Computed values

transition-state theory on r2SCAN+rVV10 (no better than guessing on published processes) predicts that the initial uptake of MoCl5 after the inhibitor hexafluoroacetylacetone (enol) (100 Pa; a full layer wherever it stays) on pristine Mo(110) compared with an amorphous Si3N4 surface carrying 4.3 NH2 and 4.3 NH groups per nm² (precursor partial pressure 10 Pa) (remark: this method missed its lab check on sticking probabilities; first steps on ideal surfaces, not a film's selectivity; one patch of a glass that a learned potential made; the limits are for a further step that takes 1 s or no time; the slab has a lower form; this approach missed its lab check on selectivity; uptake on Mo(110) is rough; uptake on Si3N4 is rough) has a lower limit of log_10[R_uptake(Mo(110))/R_uptake(Si3N4)] at 400 °C of 0.8, a lower limit of log_10[R_uptake(Mo(110))/R_uptake(Si3N4)] at 550 °C of -1.7, an upper limit of log10 of the uptake rate on Mo(110) over that on Si3N4 at 400 °C of 3.3 and an upper limit of log10 of the uptake rate on Mo(110) over that on Si3N4 at 550 °C of 2.8.

harmonic transition-state theory on r2SCAN+rVV10//rev-vdW-DF2 gives the dissociation of SiH3N(C(CH3)(NCH3))(CH3)* into Me-amd* and SiH3* on Ir(111) (Me-amd: N,N'-dimethylacetamidinate) (remark: the same calculation in rev-vdW-DF2 missed its lab check on barriers; it probably has a faster way to split; only an estimate, as no saddle converged; a reactant or product has no intact minimum) a log10 of the reverse rate constant in s⁻¹ at 300 °C, per site at unit coverages of -9.4.

PBE0-D3(BJ) gives the gas-phase reaction WI5 → WI4 + I a bond strength as the dissociation enthalpy at T = 298 K of 119.6 kJ mol⁻¹ and a ΔS of reaction at T = 298 K and p = 1 bar of 121 J/(mol K).

r²SCAN predicts that a Ga atom (bonded to 4 O; to 5 O without the defect; 2.11 Å from the defect) at an O vacancy (charge +2; the missing O was bonded to 4 Ga; nearest metals Ga at 2.1 Å, Ga at 2.1 Å, Ga at 2.1 Å, Ga at 2.2 Å and Ga at 3.3 Å) in indium gallium oxide (amorphous, 1 In per 2 Ga) (remark: not checked against measurements; a learned potential made the glass; without the cell's charged background, about 0.2 eV higher per unit of positive charge; with the core hole its sign may differ) has an initial-state Ga 1s core-level binding energy shift relative to the Ga average in the defect-free film of 0.02 eV and an initial-state ΔBE(Ga 1s) vs. the same atom without the defect of 0.31 eV.

RPBE + defect scattering theory gives W incorporated on the Si sublattice in trimolybdenum silicide (Mo3Si) (Pm-3n) (remark: not checked against measurements) a Δρ0/c in the dilute limit of 21.0 μΩ cm per at.%.

RPBE gives substitutional Re in fcc platinum (remark: the same calculation in PBEsol missed its lab check) a trace of the relaxation volume tensor of -1.4 Å^3, a dE_f/dε for biaxial strain in the (111) plane, tension positive of 15 meV/% and a strain coefficient of the formation energy for uniaxial stress along [100], tension positive of 3 meV/%.

RPBE//r2SCAN+rVV10 gives the reaction SiH2Cl2(g) → SiHCl2* + H* (dissociative adsorption) at the two atoms of one dimer (bare Si and bare Si) on clean Si(001)-(2×1) with one Ge substituted at the closest like top-layer site that is not bonded to the reaction site (slab model with a 2.36 nm² lateral cell) (remark: r2SCAN+rVV10 missed its lab check on barriers) an activation energy from the adsorbed state of 0.20 eV, an ETS relative to separated reactants of 0.37 eV, an Ea,rev of 1.99 eV and an overall activation energy, largest rise from any state to a later one of 0.37 eV.

PBEsol on r2SCAN geometries predicts that 1/6[11-2](111) slip in gallium arsenide (GaAs) (F-43m) (cut through the narrowly spaced double layer, i.e. the glide set) (remark: not checked against measurements) has an unstable stacking fault energy γ_usf with relaxation only normal to the slip plane of 1292 mJ/m² and a GSFE at full slip (normal relaxation only) of 48.0 mJ/m².

ωB97M-V//ωB97X-D3(BJ) predicts that gaseous W(SiMe3)F5 (name: pentafluoro(trimethylsilyl)tungsten) has an E(cation, rearranged minimum) − E(cation, neutral geometry) of -3.01 eV and an anion energy change on optimisation from the neutral molecule's geometry of -0.67 eV.

PBEsol + Boltzmann transport with a constant mean free path predicts that In3 Zr1 (I4/mmm) (r2SCAN-optimized geometry) (remark: not checked against measurements) has a Δρ⊥/ρ0 (orbital, averaged over three axes, Bλ = 100 T·nm) of 1.9 %, a Δρ⊥/ρ0 (orbital, averaged over three axes, Bλ = 1000 T·nm) of 51 %, an orbital LMR at B × MFP = 100 T nm (mean of three axes) of 1.1 % and an orbital LMR at B × MFP = 1000 T nm (mean of three axes) of 26 %.

CCSD(T)//ωB97X-D3(BJ) predicts that gaseous TeMe (name: methyltellurium) (remark: not checked against measurements) has an IP_vert of 8.32 eV, an IE_ad of 8.33 eV, an electron affinity (vertical) of 1.64 eV, an adiabatic electron affinity (EA_a) of 1.67 eV and a negative-ion vertical detachment energy of 1.68 eV.

r²SCAN gives an O atom (bonded to 1 In, 2 Ga and 1 Zn; 2.62 Å from the defect) at interstitial H (charge -1; as H on metal; nearest metals Ga at 1.6 Å, Zn at 1.8 Å, Zn at 2.5 Å, Ga at 2.6 Å and Zn at 2.7 Å) in amorphous InGaZnO4 (cooled at 3 K/ps) (remark: such values missed their lab check; a learned potential made the glass; usually not the lowest form at this charge) a NQCC C_Q for ¹⁷O of 2.07 MHz and a η (EFG) of 0.65.

r²SCAN predicts that the 13 non-hydroxyl O atoms (those within 4 Å of the defect) at interstitial H (charge -1; as a hydroxyl; nearest metals Ga at 2.4 Å, Ga at 2.6 Å, Zn at 2.6 Å, In at 2.7 Å and In at 2.8 Å) in non-crystalline In–Ga–Zn oxide with [In]:[Ga]:[Zn] = 5:1:3 (remark: not checked against measurements; a learned potential made the glass; it may ionize in a larger cell; metals trap two of the electrons, and in HSE06 such forms are almost never as stable as charge +1; includes a lasting rearrangement of the glass; without the cell's charged background, about 0.2 eV higher per unit of positive charge) has a mean initial-state chemical shift in O 1s binding energy with respect to the same sites in the defect-free host of -0.08 eV.

r2SCAN+rVV10 gives the reaction Hf-N + HF → Hf-F + H-N of one molecule with one Hf-N bond in amorphous Hf2Si2O5N2 network (final state, single site selected for low ETS, initially d(Hf–N) = 2.21 Å, attacked Hf bonded to 3 O + 4 N, leaving N to 2 Si + 2 Hf at θ = 94°, 94°, 142° from this bond) (remark: a learned potential made the glass; other bonds change too; the molecule splits at another bond first; the attacked bond doesn't fully break) a Bader effective charge of the Hf being attacked of 2.55 e, an AIM charge on the departing nitrogen atom of -1.96 e, a Bader charge of the fluorine from the molecule of -0.77 e and a Bader charge of the transferred hydrogen of 0.47 e.

scalar-relativistic ωB97M-V predicts that the O–Mn pair (neutral atoms, isolated) (lowest-lying state found, central collision (b = 0), energy in the centre-of-mass frame) (remark: not checked against measurements) has a distance of closest approach at 1 eV of 1.272 Å, a distance of closest approach at 3 eV of 1.224 Å, a distance of closest approach at 10 eV of 1.102 Å, a distance of closest approach at 30 eV of 0.930 Å, a distance of closest approach at 100 eV of 0.722 Å and a distance of closest approach at 300 eV of 0.551 Å.

GGA-PBEsol gives vacancy-compensated P21/c HfO2 with 12.5 cation% Y and 3.12% of the O sites empty (dopants filling adjacent cation layers in sequence, layer normal along c of the polar phase) (variable-cell relaxation to zero stress, Hf28Y4O62 supercell) (remark: not checked against measurements) a shortest edge length of the pseudo-cubic unit cell of 5.128 Å, a second-longest pseudocubic lattice parameter of 5.189 Å and a longest pseudocubic lattice parameter of 5.283 Å.